First-principles data

TPSS run on TaCoW2 (space group F-43m) (remark: not the ground state) finished: mean density of states in a window of roughly ±0.4 eV centred on EF = 0.620 states/eV per atom, spin polarization ratio near the Fermi energy = 13.38 %, maximum spin magnetic moment on a single atom = 1.404 μB
PBE run on NbWGeSi3 (space group Amm2), neutral Ge-on-W antisite, 36-atom cell finished: mean density of states in a window of roughly ±0.4 eV centred on EF = 0.325 states/eV per atom
PW91 run on Pt2Si3 (space group P63/mmc), substitutional palladium impurity at the platinum site (Pd(Pt)), 1/12 substitution finished: mean density of states in a window of roughly ±0.4 eV centred on EF = 0.296 states/eV per atom
PBEsol run on Ti4CrMoN6 (space group C2/m) finished: mean density of states in a window of roughly ±0.4 eV centred on EF = 0.457 states/eV per atom, spin polarization ratio near the Fermi energy = 4.73 %, maximum spin magnetic moment on a single atom = 1.759 μB
RPBE run on Mg2ZnCuO4 (space group Pm) finished: mean density of states in a window of roughly ±0.4 eV centred on EF = 0.349 states/eV per atom, spin polarization ratio near the Fermi energy = -62.67 %, maximum spin magnetic moment on a single atom = 0.575 μB
r2SCAN+rVV10 run on LaB6 (space group Pm-3m) (remark: doubtful) finished: mean density of states in a window of roughly ±0.4 eV centred on EF = 0.127 states/eV per atom
GFN1-xTB (tight binding) run on Si2CGe (space group Pmn21), Al substituting for Si (3-fold site), 25% Al finished: mean density of states in a window of roughly ±0.4 eV centred on EF = 0.092 states/eV per atom
PBEsol run on LaRu2Al2B (space group P4/mmm), substitutional manganese impurity at the ruthenium site (Mn(Ru)), 1/8 substitution finished: mean density of states in a window of roughly ±0.4 eV centred on EF = 0.486 states/eV per atom, total spin magnetic moment of the cell = 0.024 μB, maximum spin magnetic moment on a single atom = 0.028 μB
PW91 run on TiNbRu2 (space group Fm-3m), neutral antisite ruthenium on the titanium sublattice (Ru(Ti)), cell size N_atoms = 32 (remark: doubtful) finished: mean density of states in a window of roughly ±0.4 eV centred on EF = 0.808 states/eV per atom
r²SCAN run on Ta3WMo2 (space group Amm2), neutral antisite tantalum on the molybdenum sublattice (Ta(Mo)) (8-fold site), cell size N_atoms = 24 finished: mean density of states in a window of roughly ±0.4 eV centred on EF = 0.709 states/eV per atom
vdW-DF-cx run on Ti2NbAl9 (space group C2/m), neutral missing titanium atom (V(Ti)), cell size N_atoms = 36 finished: mean density of states in a window of roughly ±0.4 eV centred on EF = 0.357 states/eV per atom
PBE run on FeNiB (space group Amm2), substitutional palladium impurity at the nickel site (Pd(Ni)) (site 2 of 3), 1/8 substitution finished: mean density of states in a window of roughly ±0.4 eV centred on EF = 0.819 states/eV per atom, spin polarization ratio near the Fermi energy = -34.35 %, total spin magnetic moment of the cell = 16.22 μB, maximum spin magnetic moment on a single atom = 2.075 μB
LAK run on HfC (hafnium monocarbide) (space group I4/mmm), (001) biaxial strain, ε∥ = +1% finished: mean density of states in a window of roughly ±0.4 eV centred on EF = 0.116 states/eV per atom
PBE run on W2MoGe2Si4 (space group Cm), neutral antisite silicon on the tungsten sublattice (Si(W)) (next to 10 Si), cell size N_atoms = 27 finished: mean density of states in a window of roughly ±0.4 eV centred on EF = 0.310 states/eV per atom
SCAN run on IrPtNi2Si4 (space group Pm), biaxially strained by -1% in the ordered crystal's own (100) plane finished: mean density of states in a window of roughly ±0.4 eV centred on EF = 0.251 states/eV per atom
optB86b-vdW run on CoAgCu (space group P3m1), substitutional manganese impurity at the cobalt site (Mn(Co)), 25% Mn doping (remark: not the ground state) finished: mean density of states in a window of roughly ±0.4 eV centred on EF = 0.797 states/eV per atom, spin polarization ratio near the Fermi energy = -50.89 %, total spin magnetic moment of the cell = 7.945 μB, maximum spin magnetic moment on a single atom = 3.402 μB